| Crystal | Space group | Theory | Result |
|---|---|---|---|
| trigonal CsLa(SeO4)2 | P-3, No. 147 | DFT-r2SCAN | electron occupation of the 4p subshell per selenium atom 1.4; occupied Se 4p band center relative to the valence band maximum -4.89 eV; electron occupation of the 2p subshell per oxygen atom 4.8; occupied O 2p band center relative to the valence band maximum -1.77 eV |
| monoclinic NiPd3Se8 | C2/m, No. 12 | r²SCAN+rVV10 | average volume per atom 19 Å³/atom |